First-principles data

Compound  Space group  Case  Method  Result
YHf2B6  P6/mmm, no. 191  -  r2SCAN  area-weighted mean surface energy from the Wulff construction 2.80 J m-2; particle flatness (Wulff model) 1.092; elongation of the Wulff polyhedron 1; sphericity of the Wulff shape 0.95; energy of formation for a particle 5 nanometres in size -0.704 eV/atom
CaPdCu  Imma, no. 74  -  r2SCAN+rVV10  calculated bandgap energy 0.00 eV
RbBS2  R-3c  -  HSE06  calculated minimum direct band gap 3.83 eV; calculated band gap in the presence of spin-orbit coupling 3.83 eV
LiBa3N  C2/m  -  r2SCAN  average volume per atom 40.1 Å3/atom
ZrOsH3  Cmcm  (010) surface  r2SCAN+rVV10  workfunction 3.57 eV
Zr5Ge2Sb2  Cmcm, no. 63  -  r2SCAN  modulus of rigidity (G) 78 GPa; Young's modulus of elasticity 193 GPa
Sc2CuSb4(001) slab  P-4m2, no. 115  -  r2SCAN  Ead of O using r²SCAN -0.483 eV
elpasolite Cs2KGaF6  -  -  r2SCAN+rVV10  K0 45 GPa
Ga4SnBi2Te  I-42m, no. 121  -  HSE06+D3  volumetric mass density 6.62 g cm⁻³; signed distance to the hull of all other phases (positive above) 41 meV per atom
Nb2Co3Si  P63/mmc, no. 194  -  r2SCAN  modulus of rigidity (G) 121 GPa; Young's modulus of elasticity 305 GPa
ScNi(110) slab  Pm-3m, no. 221  non-spin-polarized  PBEsol  workfunction 3.59 eV
Rh3Si4  Pnma  (201) surface  r2SCAN  surface energy 1.73 J m-2